| compound | space group | case | theory | remark | specific surface energy [J/m²] | measured |
|---|---|---|---|---|---|---|
| sellaite (MgF₂) | - | (100) surface, 11.7 Å thick | DFT-PBE | - | 0.7 | - |
| orthorhombic Ni₃Sn(100) surface | Pmmn | 4.2 Å thick | DFT-r2SCAN | - | 1.5 | - |
| tetragonal PtBi₂(100) surface | I4/mmm | 5.1 Å thick | DFT-PBEsol | - | 0.8 | - |
| rutile TiO₂(001) surface | - | 7.4 Å thick | vdW-DF | doubtful: it includes the strain energy of another functional's geometry | 1.7 | TiO2 (rutile, P42/mnm): mean surface energy 2.2 J/m² (anhydrous surface) |
| beta-Ga2O3 | C2/m | (100) surface, 17.9 Å film | r2SCAN+rVV10 | doubtful: it includes the strain energy of another functional's geometry | 0.9 | - |
| vacancy-ordered double perovskite Cs₂TeCl₆(111) surface | - | 12.1 Å thick | DFT-PBEsol | - | 0.1 | - |
| tetragonal Ta₂Ga₃(100) surface | P4/m | 22.1 Å thick | DFT-r2SCAN | doubtful: it includes the strain energy of another functional's geometry | 1.6 | - |
| β-Li2SO4 | P21/c | (001) surface, 7.9 Å film | SCAN | doubtful: it includes the strain energy of another functional's geometry | 0.3 | - |
| FeB-type TiSi(100) surface | - | 9.6 Å thick | DFT-PBE | doubtful: it includes the strain energy of another functional's geometry | 2.4 | - |
| trigonal Ga₂InAsSb₂(11-20) surface | P3m1 | 8.6 Å thick | DFT-PBEsol | - | 0.4 | - |
| orthorhombic MoP₂(100) surface | Cmc2₁ | 9.4 Å thick | DFT-PBEsol | - | 2.6 | - |
| monoclinic BaPSe₃(010) surface | P2₁/c | 8.1 Å thick | MACE-MPA-0+D3(BJ) (machine-learned potential) | - | 0.5 | - |